crystal  space group  system  functional  result  measured
BaCuBSe3  C2/m  -  DFT (PBEsol)  shortest nearest-neighbor distance 1.937 Å  -
rutile SnO2  P42/mnm  -  PBEsol+D3(BJ)  calculated largest energy gap near the Fermi level 1.050 eV; calculated energy gap between occupied and unoccupied states 1.050 eV  band gap = 3.5 eV (n-type electrode)
Hf4ZrC2N3  C2/m  (110)-oriented surface, slab thickness = 9.1 Å  hybrid DFT (HSE06)  calculated Eg 0.00 eV  -
ZrSnO4  C2/c  -  hybrid DFT (HSE06)  unit-cell edge length a 6.831 Å; unit-cell parameter b 10.58 Å; c-axis lattice parameter 5.046 Å; mass per unit volume 6.670 g/cm3; average nearest-neighbour interatomic distance 2.021 Å; β (conventional cell) 131.6 degrees  -